When the hafnium vanadium carbide HfV₂C (#129) is calculated with r²SCAN, the density is 8.97 g/cm³, the energy above competing phases is 58 meV/atom, the cohesive energy is 6.32 eV/atom and the states at Fermi level is 0.72 per eV per atom.

We ran r²SCAN on the strontium yttrium hafnium nitride SrY₃HfN₅ (#11) and found that its density is 6.89 g/cm³ and its energy above competing phases is 22 meV/atom.

We ran r²SCAN on the potassium sodium titanium fluoride KNaTiF₆ (#216) and found that its density is 2.66 g/cm³, its energy above competing phases is 11 meV/atom and its cohesive energy is 4.81 eV/atom.

When Cu₃GeO₅ (#51) is calculated with r²SCAN, the density is 5.07 g/cm³, the energy above competing phases is 79 meV/atom and the cohesive energy is 4.35 eV/atom.